At the transition-state theory on RPBE//r²SCAN+rVV10 level, the etch step (*O)2SiF2 + HF(g) + HF(g) → (*O)SiF3 + *OH + HF(g) (HF breaking the Si-O back bond, with a second HF as the proton's relay; once the site has reacted with 1 HF) on α-cristobalite SiO2(101) at 4.9 NH2/nm² (1.63 nm² slab model) (remark: r2SCAN+rVV10 missed its lab check on barriers; a higher saddle may lie on the way; the surface is metastable, as it has a lower form) shows a log10 of the rate constant of crossing the barrier in s⁻¹ (from the adsorbed state, 25 °C) of -14.9, a log10 of the rate constant of crossing the barrier in s⁻¹ (from the adsorbed state, 250 °C) of -3.3 and a log10 of the rate constant of crossing the barrier in s⁻¹ (from the adsorbed state, 600 °C) of 2.8.